Calculated properties

| Formula | Space group | Case | Theory | Result |
|---|---|---|---|---|
| orthorhombic perovskite PbZrO₃ | Pbam | germanium on the zirconium site | HSE06 hybrid DFT | d_NN(Ge–O) at q = +4 1.77 Å; off-center distance of the Ge dopant, charge state +4 0.26 Å; d_NN(Ge–O) at q = +3 1.76 Å; off-center distance of the Ge dopant, charge state +3 0.53 Å; d_NN(Ge–O) at q = 0 1.82 Å; off-center distance of the Ge dopant, charge state 0 0.19 Å |
| rhombohedral LaAlO₃ | - | germanium on the aluminum site | HSE06 hybrid DFT | d_NN(Ge–O) at q = +1 1.88 Å; off-center distance of the Ge dopant, charge state +1 0.00 Å; d_NN(Ge–O) at q = -1 2.10 Å; off-center distance of the Ge dopant, charge state -1 0.00 Å |